Calculations on Pd7Pt3Cu2 in P2/m with r²SCAN yield an electronic DOS at the Fermi energy of 1.23 per eV per atom.

Calculations on PuNaKSe3 in P21/m, No. 11 with r2SCAN+rVV10 yield a K 3p electron count per atom (filled states) of 6.0, a mean energy of the filled potassium 3p states measured from the valence band edge of -13.28 eV, a Pu 6d electron count per atom (filled states) of 2.4, a Pu 5f electron count per atom (filled states) of 5.1, a mean energy of the filled plutonium 5f states measured from the valence band edge of -1.40 eV and a Se 4p electron count per atom (filled states) of 4.7.

Calculations on BaMgZn3 in P42/mmc with r²SCAN yield an electronic DOS at the Fermi energy of 0.61 per eV per atom.

Calculations on CrAlZnO4 in Imma, No. 74 with r2SCAN+U shifted to the HSE06 gap yield a n_∞ of 1.91, an electronic dielectric constant of 3.63, an optical constant n at 589 nm of 1.94, an optical birefringence (λ → ∞) of 0.049, a 589 nm birefringence of 0.053 and an Abbe number of 44.

Calculations on Sr3Cu2Zn4 in P-6m2 with r²SCAN yield a formation enthalpy of -0.2 eV/atom.

Calculations on CoTcO4Cl in P-1 with r2SCAN+U+rVV10 yield an energy above the ground-state hull of 19 meV atom⁻¹ and a density ρ of 3.97 g/cm^3.

Calculations on UB4 in P4/mbm, No. 127 with r²SCAN yield a maximum ρλ over the transport axes of 374 ×10⁻¹⁶ Ω m².

With r²SCAN, we obtain for In2PtRh3La2 in P3m1, No. 156 an interband contribution to ε_2 at 3 eV of 11 and an interband contribution to ε_2 at 5 eV of 8.1.

With r2SCAN+U+rVV10, we obtain for Cs2CdMnCl6 in Fm-3m a highest Mn NQR frequency of 0.048 MHz, a chlorine electric field gradient (V_zz) of 11.5 ×10²¹ V/m², a Cl quadrupolar asymmetry parameter η_Q of 0.00, a modulus of the chlorine nuclear quadrupole coupling e²Qq/h of 22.7 MHz and a highest Cl NQR frequency of 11.3 MHz.

With r²SCAN, we obtain for RaBiO4B in Pnma, No. 62 a mean atoms-in-molecules (AIM) charge on Ra of 1.68 e, a mean atoms-in-molecules (AIM) charge on Bi of 1.78 e, a mean atoms-in-molecules (AIM) charge on B of 2.39 e and a mean atoms-in-molecules (AIM) charge on O of -1.46 e.

With r²SCAN, we obtain for Zr5NbC6 in C2/m an abs. cross section per particle volume (small sphere in water, 400–700 nm) of 12 μm²/μm³ and an abs. cross section per particle volume (small sphere in water, 700–1350 nm) of 7.3 μm²/μm³.

Calculations on AgLaBaS3 in Cmcm, No. 63 with r2SCAN+rVV10 yield a shortest Ag–S distance of 2.52 Å, a shortest La–S distance of 2.89 Å and a shortest Ba–S distance of 3.12 Å.

Calculations on Nb9O25As in C2, No. 5 with r2SCAN shifted to the HSE06 gap yield a n_∞ of 2.16, an electronic dielectric constant of 4.68, an optical constant n at 589 nm of 2.24, an optical birefringence (λ → ∞) of 0.032, a 589 nm birefringence of 0.033 and an Abbe number of 21.

Calculations on ScYBrCl2 in C2/m, No. 12 with r2SCAN+rVV10 yield a CBM effective mass of 2.00 m_0.

Calculations on ZnMnZr2 in P4/mmm, No. 123 with r²SCAN yield an ε′(633 nm) of -2.4 and an imaginary dielectric function ε_2(633 nm) of 17.

With r2SCAN+rVV10 shifted to the HSE06 gap, we obtain for PbRbIBr2 in P4/mbm, No. 127 a theoretical E_onset − E_g of 0.05 eV, a direct absorption edge (α = 10 μm⁻¹) of 2.97 eV, an α at 589 nm (direct transitions only) of 0.00 per μm and a η_max of an ideal 0.5 μm thick solar cell (direct transitions only) of 17.9 %.

With r²SCAN, we obtain for MnTe2 in Pnnm, No. 58 an elastic shear modulus of 22.4 GPa, a Young's modulus E of 56.3 GPa, a lateral contraction ratio ν of 0.26, a density ρ of 6.02 g/cm^3, a bulk modulus of 37.7 GPa and an A^U of 0.64. In the lab, it shows a bulk modulus of 36 GPa (marcasite). In the lab, MnTe2 (Pa-3) shows a density of 6.15 g/cm³ (from lattice constant).

Calculations on Ga3Tl2RbF12 in R-3m, No. 166 with r²SCAN yield a volume per atom of 16 Å³/atom.

With r2SCAN+U+rVV10, we obtain for MnSmCsBr6 in P312, No. 149 a volume per atom of 39 Å³/atom.

Calculations on Re2CeBa3N8 in P-3m1, No. 164 with r²SCAN yield a formation enthalpy of -1.1 eV/atom.

Calculations on IrCuBaO6 in C2, No. 5 with r²SCAN yield a Ba 5p electron count per atom (filled states) of 5.9, a mean energy of the filled barium 5p states measured from the valence band edge of -10.91 eV, a Cu 3d electron count per atom (filled states) of 9.0, a mean energy of the filled copper 3d states measured from the valence band edge of -3.06 eV, an Ir 5d electron count per atom (filled states) of 5.8 and a mean energy of the filled iridium 5d states measured from the valence band edge of -5.69 eV.

With r²SCAN, we obtain for monoclinic V6C5 in C2/m, No. 12 an average Bader volume of V of 8.7 Å³ and an average Bader volume of C of 10.8 Å³.

With r²SCAN, we obtain for TiYSi3 in P63/mmc, No. 194 a closest Si–Si contact distance of 2.38 Å, a shortest Ti–Si distance of 2.55 Å and a shortest Y–Si distance of 3.04 Å.

With r2SCAN+rVV10, we obtain for mascagnite (N2H8SO4) a sulfur electric field gradient (V_zz) of -0.46 ×10²¹ V/m², a S quadrupolar asymmetry parameter η_Q of 0.62, a modulus of the sulfur nuclear quadrupole coupling e²Qq/h of 0.775 MHz and a highest S NQR frequency of 0.411 MHz.